{"compound": "ordered In0.5Ga0.5N", "space_group": "Pmc2_1", "system": "interstitial hydrogen (H_i)", "method": "r2SCAN", "volume that one added H atom takes up [Å³]": 12.3, "change of the cell's net moment with one H atom added [μB]": 0.00}
{"compound": "HfNbO4", "space_group": "C2/m", "method": "HSE06", "theoretical least direct gap [eV]": 1.64}
{"compound": "In2Y6O", "space_group": "Fm-3m", "method": "PBEsol", "volume [Å³/atom]": 24.3}
{"compound": "AlIr3La2", "space_group": "R-3m", "method": "r2SCAN", "density [g/cm³]": 12.72, "energy above competing phases [meV/atom]": 13, "cohesive energy [eV/atom]": 6.34, "states at Fermi level [per eV per atom]": 0.34}
{"compound": "RuP", "space_group": "Pnma", "method": "r2SCAN", "net moment [μB/atom]": 0.00}
{"compound": "CdLi2O2", "space_group": "P-3m1", "method": "r2SCAN", "net moment [μB/atom]": 0.00}
{"compound": "Al5Cu4Ni(31-3) slab", "space_group": "C2/m", "system": "NSP calculation", "method": "r2SCAN", "work function [eV]": 4.66}
{"compound": "Zr5Pb4BaO15", "space_group": "Cm", "method": "r2SCAN", "volume [Å³/atom]": 14.8}
{"compound": "InCdBr3", "space_group": "Pnma", "method": "r2SCAN+rVV10", "density [g/cm³]": 5.27, "energy above competing phases [meV/atom]": -1, "cohesive energy [eV/atom]": 2.61}
{"compound": "Fe2Mn3Si3(0001) slab", "space_group": "P6_3/mcm", "method": "r2SCAN", "surface energy [J/m2]": 1.90}
{"compound": "cubic antiperovskite ZnNi3N(111) slab", "system": "NSP calculation", "method": "r2SCAN", "surface energy [J/m2]": 1.85}
{"compound": "Bi4Sc5Te(001) slab", "space_group": "I4/m", "method": "r2SCAN", "adsorption energy of whole H2 in r2SCAN [eV]": -0.19}